Na2Sr2Nb6W3Te3O36 [P-3m1] was studied in r2SCAN, where its theoretical Eg (direct) equals 2.09 eV. A (10-12) slab of Ti4AlC3 [P6_3/mmc] was studied in r2SCAN, where its vacuum work function equals 3.50 eV. Within HSE06, PrCuO3 [R-3c] is found to have a V/N of 11.3 Å^3/atom. Sr3Er2Ru12O36 [Pm] was studied in r2SCAN, where its V/N equals 12.2 Å^3/atom. Within r2SCAN+rVV10, Au2SnO4 [Amm2] is found to have a theoretical Eg (direct) of 0.35 eV. Within r2SCAN+rVV10, ErYO2(SeO4) [P21/c] is found to have a formation energy of -2.65 eV/atom. Within r2SCAN, a (100) slab of K2CuBi [Cmcm] is found to have a surface energy σ of 0.21 J/m2. Ca2C3 [C2/m] was studied in r2SCAN+rVV10, where its formation energy equals -0.30 eV/atom. Cs2CuGaAt6 [Cm] was studied in r2SCAN+rVV10, where its formation energy equals -0.80 eV/atom. BaFe4As4 [P4/mmm] (double counting: fixed, bands: r2scan, kelvin: 600) was studied in r2SCAN+DMFT at 600 K with a fixed double counting, where its DMFT magnetic-ion character of the band-edge states (lesser of the two edge values, 0 if there is no gap or a broad band defines it) equals 0.00 %. Within r2SCAN+U+rVV10, K4W2OCl10 [I4/mmm] is found to have a maximum local magnetic moment of 0.84 Bohr magnetons, a volume magnetization μ0M of 0.00 T and an energy of the lowest non-ferromagnetic order relative to the ferromagnetic state of -3 meV per magnetic atom. Within r2SCAN, FeBe3 [Pm-3m] (without spin polarization) is found to have a formation energy of -0.01 eV/atom. La2Sn2O5 [P-4m2] was studied in r2SCAN+rVV10, where its formation energy equals -2.59 eV/atom. Within r2SCAN, Mg3NiMo4N8 [P6_3/mmc] is found to have an incompressibility of 269 GPa. tetragonal FeV2O4 was studied in r2SCANh, where its formation energy equals -2.49 eV/atom. Within r2SCAN, Sr2YF7 [Cm] is found to have a ρ_calc of 4.75 g/cm3, an E_compound − E_competing phases of -4 meV atom⁻¹ and a cohesion energy of 5.75 eV/atom. caesium ruthenate (Cs2RuO4) [Pnma] was studied in r2SCAN, where its incompressibility equals 23 GPa. Within r2SCAN, Co3Pd4B3 [P6_3mc] is found to have a maximum local magnetic moment of 1.57 Bohr magnetons, a volume magnetization μ0M of 0.47 T, an absolute DOS spin polarization at EF of 5 % and an energy of the lowest non-ferromagnetic order relative to the ferromagnetic state of 12.8 meV per magnetic atom. titanium nitride fluoride (TiNF) [P2_1/c] (without spin polarization) was studied in r2SCAN, where its V/N equals 12.2 Å^3/atom. PbZnO2(OH)2 [P2_1/c] was studied in HSE06, where its theoretical Eg (direct) equals 1.81 eV and its bandgap calculated with spin–orbit coupling (SOC) equals 1.83 eV. Within r2SCAN, Co2ZrGe [Fm-3m] is found to have an incompressibility of 179 GPa. Within r2SCAN, Mn4AlSnGe [P4/nmm] (remark: the magnetic order is undecided) is found to have a maximum local magnetic moment of 3.91 Bohr magnetons, a volume magnetization μ0M of 0.00 T, an absolute DOS spin polarization at EF of 0.00 % and an energy of the lowest non-ferromagnetic order relative to the ferromagnetic state of -59 meV per magnetic atom. Within r2SCAN, Ba2Sb2Te5 [P2_12_12] is found to have a formation energy of -1.00 eV/atom. Be2Al6O11 [P-1] was studied in r2SCAN, where its theoretical band gap Eg equals 6.94 eV. Mn3TiN3 [P2/m] was studied in r2SCAN, where its magnetic moment per atom equals 0.01 μ_B/atom. Within r2SCAN+U, La2CuFeO6 [R-3] is found to have a ρ_calc of 6.94 g/cm3 and an E_compound − E_competing phases of -4 meV atom⁻¹. Within r2SCAN, Mn4N3 [P2_1] is found to have a maximum local magnetic moment of 3.51 Bohr magnetons, a volume magnetization μ0M of 0.00 T, an absolute DOS spin polarization at EF of 0.00 % and an energy of the lowest non-ferromagnetic order relative to the ferromagnetic state of -302 meV per magnetic atom. YTi3N5 [Pbcm] was studied in r2SCAN, where its magnetic moment per atom equals 0.00 μ_B/atom. Within r2SCAN+rVV10, a (001) slab of Th3IrH4O4 [P4/mbm] is found to have a surface energy σ of 0.52 J/m2. CaMgMo2N4 [P-3m1] was studied in AFQMC on cohesion (with the RPA's size correction), where its AFQMC atomization energy per atom equals 5.53 eV/atom and its proportion of the cohesion energy arising from correlation effects equals 67 %. Ba3Sn4Ge2 [P-3m1] (start: HSE06) was studied in G0W0@HSE06 with spin-orbit coupling, where its G0W0 class margin equals 0.80 eV, its E_inv (G0W0, negative for inverted bands) equals -0.92 eV and its lasting inversion energy E_inv at the G_0W_0 level equals -0.80 eV. Bi2NiO5 [I4/mmm] was studied in r2SCAN+U+rVV10, where its ρ_calc equals 9.68 g/cm3, its E_compound − E_competing phases equals 310 meV atom⁻¹ and its DOS(EF) equals 0.27 per eV per atom.